Calculated properties

[r2SCAN+rVV10] La5Sb4Te (Immm), (105) surface: work function = 3.4 eV
[r2SCAN+rVV10] F3 Tl1 (Pnma): ΔHf = -2.1 eV per atom; vs observed: formation enthalpy -573 kJ/mol (orthorhombic)
[r2SCAN+rVV10] Ru1 Sb1 (Pnma): compression modulus = 165 GPa
[r2SCANh] ordered CdSn0.5Ge0.5Sb0.125P1.875 (P1): ΔHf = -0.2 eV per atom
[DFT (r2SCAN)] GaMo4S8 (F-43m): crystal density = 5.03 g/cm3, energy relative to the most stable decomposition products = -12 meV/atom, cohesion energy = 4.70 eV per atom
[DFT (r2SCAN)] Mn3Fe3Ga2 (P-4m2): elastic shear modulus = 42 GPa, Young's modulus E = 112 GPa
[hybrid DFT (HSE06)] Bi1 Ca2 Na3 O6 (Fddd): calculated energy gap = 3.4 eV
[r2SCAN+rVV10] ZnGaAlS4 (I-4), (100) surface: ionization potential (IP) = 6.5 eV
[r2SCAN+rVV10] Al1 Ba1 In1 Te4 (P4/nbm), neutral missing Al atom (VAl), Al-rich: formation energy = 3.6 eV
[DFT (r2SCAN)] Ba1 F7 Ga1 Zn1 (P2_1/c): elastic shear modulus = 27 GPa, Young's modulus E = 72 GPa
[r2SCAN+rVV10] Ag8 Hg3 Se16 Sn4 Ta1 (P1): net spin moment = 0.0 μ_B/atom
[DFT (r2SCAN)] (001) Ag3 Mg5 surface (I4/mcm): γ_surf = 0.9 J m-2
[DFT (r2SCAN)] As1 Co7 Si16 (Fm-3m): net spin moment = 0.0 μ_B/atom
[DFT (r2SCAN)] (110) Ga1 Sr1 Zn3 surface (I-4m2): γ_surf = 0.9 J m-2
[HSE06+MBD-FI (on r2SCAN+rVV10's structures)] lizardite-1T (Mg3Si2O5(OH)4), scheme: MBD-FI, parts: layers: E_exf (HSE06+MBD-FI) = 34.5 meV/Å²
[DFT (r2SCAN)] Au2ZnAl (P4mm): elastic shear modulus = 40 GPa, Young's modulus E = 107 GPa
[DFT (r2SCAN)] La3 Ru1 (Pnma): volume = 31 A^3/atom
[r2SCAN+rVV10] Co1 Nb1 O4 (I4_1md): elastic shear modulus = 109 GPa, Young's modulus E = 285 GPa
[r2SCAN+U] Ni2O3 (R-3c): largest atomic magnetic moment = 1.17 μ_B, magnetic polarization J = 0.51 T, magnitude of the spin polarisation of the Fermi-level density of states = 100 %
[DFT (r2SCAN)] (0001) Ge3 Y5 surface (P6_3/mcm): adsorption energy of intact H2 (r²SCAN) = -0.14 eV
[hybrid DFT (HSE06)] ZnHfN2 (Pna21): calculated smallest direct gap = 4.31 eV, calculated SOC-corrected band gap = 3.69 eV
[DFT (r2SCAN)] Sc2Ge (Pnma), (210) surface (remark: on (210), with the saddle 0.68 eV below the gas): r2SCAN activation energy for NH3 dissociation from the gas phase = 0.00 eV
[r2SCAN+U] Na1 O6 Sn2 Y1 (P2_1/c), no spin: crystal density = 4.76 g/cm3
[r2SCAN+rVV10] Bi2 La3 Te1 (Immm): compression modulus = 56 GPa
[DFT (r2SCAN)] CaMg2Si2 (P4/mmm): compression modulus = 59 GPa
[r2SCAN+rVV10] Bi3 Pt2 Te1 (P-3m1): ΔHf = -0.3 eV per atom
[r2SCAN+DMFT at 600 K with a fixed double counting, paramagnetic] Sr2Ni9Ga (Cmmm), double counting: fixed, kelvin: 600: DMFT spectral gap in the paramagnetic state = 0.0 eV
[RPBE] (100) Co23 Zr6 surface (Fm-3m): RPBE-calculated oxygen adsorption energy ΔE_O* = -2.548 eV
[DFT (r2SCAN)] (111) Ce2 O7 Y2 surface (Fd-3m) (remark: may be polar): γ_surf = 0.9 J m-2
[hybrid DFT (HSE06)] Sr3CaN2I2 (Cm): calculated energy gap = 2.9 eV
[HSE06 (on a learned potential's structures, which DFT didn't relax again where its forces were small, with any size correction from that potential's own relaxations, and in HSE06's lattice)] Gd2HfO5 (Cmcm): copper interstitial migration energy along the most favorable pathway (HSE06) = 1.399 eV
[r2SCAN+rVV10] (100) In1 P1 S4 surface (I-4): ionization potential (IP) = 6.6 eV